Calculated properties

Task: estimate the DFT-HSE06 result for V_Ba^{0} (9-fold site) in Ba3Ti2S7 in I4/mmm (24-atom cell).
Answer: calculated widest gap near the Fermi level 0.346 eV and calculated gap between filled and empty levels 0.000 eV

Task: estimate the PBEsol+DMFT result for Mn_Rh^{0} in MnRhAs in P6_3mc (36-atom cell).
Answer: largest lasting moment of a d shell in the paramagnet 3.616 μB and largest instantaneous moment of a d shell 3.753 μB

Q: What does PET-OMAD-S (machine-learned potential) give for Ba3Mg4La in P4/mmm (remark: without LO-TO splitting)?
A: The highest zone-center phonon frequency is 189 cm-1.

Task: estimate the PET-OMat-S (machine-learned potential) result for TiVMo2N4 in P-6m2.
Answer: shear modulus (Hill average) 229.7 GPa, Young's modulus (Hill average) 558.6 GPa, elastic constant C11 580.3 GPa, elastic constant C12 168.7 GPa, elastic constant C13 174.8 GPa and elastic constant C33 778.7 GPa

Q: What does r²SCANh give for Vac_Mg^{0} in MgV2O6 (magnesium metavanadate) in C2/m (54-atom cell)?
A: The calculated widest gap near the Fermi level is 2.462 eV, the calculated gap between filled and empty levels is 0.288 eV, the net spin moment of the cell is 2 μB and the largest spin moment on one atom is 0.561 μB.

Task: estimate the DFT-r2SCAN result for Ti_Lu in La2LuScO6 in P-6m2 (1 in 4).
Answer: net spin moment of the cell 1 μB and largest spin moment on one atom 0.104 μB

Q: What does PBEsol0 give for Au substituting for Pb in RbPbAs in P63mc (1 in 8) (remark: doubtful)?
A: The calculated widest gap near the Fermi level is 0.409 eV, the net spin moment of the cell is 0.000 μB and the largest spin moment on one atom is 0.000 μB.

Q: What does DFT-HSE06 give for the (010) surface of ScAgSe2 in P2_12_12_1 (9.8 Å film)?
A: The calculated band gap is 2.34 eV.

Q: What does DFT-r2SCAN give for Br_Se in a sheet of SnZnSSe (11.1% Br)?
A: The calculated widest gap near the Fermi level is 1.463 eV and the calculated gap between filled and empty levels is 0.000 eV.

Task: estimate the DFT-PBEsol result for Ag substituting for Co in Co2B in I4/mcm (1 in 16).
Answer: substitution energy 2.36 eV

Q: What does rVV10 give for Pb_V (site 2 of 2) in V2TiMoS8 in Pmm2 (1 in 4)?
A: The substitution energy is 5.20 eV.

Q: What does DFT (LDA) give for Si substituting for In (site 5 of 5) in In5Ga3Se8 in P3m1 (1 in 15) (remark: doubtful)?
A: The net spin moment of the cell is 0.249 μB and the largest spin moment on one atom is 0.029 μB.